Simulation summary

When the gas-phase electron-impact dissociative ionization AsOF + e⁻ → F⁺ + AsO + 2e⁻ is calculated with ωB97M-V//ωB97X-D3(BJ) (remark: not checked against measurements), the thermodynamic threshold (T = 0 K) is 22.27 eV.

We ran r²SCAN on a Zn atom (bonded to 4 O; 3.65 Å from the defect) (the lower in coupling of 2 such) at an O vacancy holding two H (charge +2; as one H on metal and a hydroxyl; the missing O was bonded to 2 Ga and 2 Zn; nearest metals Ga at 1.8 Å, Zn at 2.6 Å, Zn at 2.9 Å, Ga at 3.0 Å and Zn at 3.1 Å) in amorphous Ga-Zn-O with Ga:Zn = 1:1 (remark: such values missed their lab check; a learned potential made the glass) and found that its ⁶⁷Zn quadrupolar coupling constant C_Q is -29.5 MHz and its EFG asymmetry parameter η is 0.79.

We ran HSE06 on r2SCAN geometries on a Zn atom (neighbours O at 1.89, 1.94, 1.97 and 2.32 Å; nearest metal Zn at 3.21 Å; 1.89 Å from the defect) at an O vacancy (charge +2; the missing O was bonded to 1 In, 1 Ga and 2 Zn; nearest metals Zn at 1.9 Å, In at 2.4 Å, Zn at 2.8 Å, Ga at 2.8 Å and Ga at 3.6 Å) in amorphous In-Ga-Zn oxide (In:Ga:Zn = 2:1:1) (remark: such values missed their lab check; a learned potential made the glass; includes a lasting rearrangement of the glass) and found that its ⁶⁷Zn quadrupolar coupling constant C_Q is 33.4 MHz and its EFG asymmetry parameter η is 0.36.

When Si3Ge (P-4m2) with Sn on 2.08% of the Si sites (7.5×10²⁰ cm⁻³) (ordered alloy, periodic array of neutral dopants, site beside 2 Si and 2 Ge, at the undoped r2SCAN lattice, site symmetry mm2, no spin-orbit coupling) is calculated with HSE06 on r2SCAN geometries (remark: not checked against measurements; another form is close in energy, and other methods may prefer it), the Ω_cell × rms electron–dopant matrix element Mkk′ for k and k′ 0.57 Å⁻¹ apart at 0.21 eV from the band edge is 17 eV Å³.